Computed values

GGA-PBE gives NiHfGe2 (Pmc21) (+1.5% isotropic strain within the (001) plane) a lattice parameter a of 3.175 Å, a lattice parameter b of 6.841 Å, a unit-cell parameter c of 6.190 Å, a theoretical density of 9.447 g/cc, an average nearest-neighbor distance of 2.509 Å and a min. Ni–1NN distance of 2.407 Å.